Simulation summary

Cu2CaSnSe4 (I-42m)
functional: PET-OMAD-S+D3(BJ) (machine-learned potential)
remark: doubtful: it relaxed to a cell whose proportions differ from the given one's by over 8%
lowest optical phonon frequency at Γ (imaginary shown as negative): 24.14 1/cm

K2VNbO6 (Fm-3m)
functional: PBEsol
remark: doubtful
average ε∞: 10.06
directionally averaged long-wavelength refractive index: 3.172

Mg5CdO6 (C2/m), +1.5% biaxial strain in the (001) plane, other dimensions held
functional: PBEsol
mean nearest-neighbor separation: 2.133 Å
shortest Cd–neighbor distance in the first coordination shell: 2.279 Å
longest Cd–X distance (X = first-shell neighbor): 2.301 Å

NbW3 (Cmmm), -1.5% biaxial strain in the (001) plane
functional: PBEsol
lattice parameter a: 3.126 Å
unit-cell edge length b: 4.422 Å
lattice parameter c: 9.136 Å
calculated density: 16.95 g/cm^3
mean nearest-neighbor separation: 2.708 Å
shortest Nb–neighbor distance in the first coordination shell: 2.708 Å

InBPSb (P3m1)
functional: LAK
atomic volume: 22.8 A^3/atom

SiSe2 (C2), -1% biaxial strain in the (001) plane
functional: PBEsol
calculated lowest direct band-gap energy E_dir: 1.614 eV

Co2RuSi6 (Immm)
functional: RPBE
mean density of states in a window of roughly ±0.2 eV centred on EF: 0.459 states/eV per atom

ZnSiN2 (P3m1), +0.8% uniaxial strain along [1-100]
functional: PET-OMAD-S (machine-learned potential)
atomic volume: 10.5 A^3/atom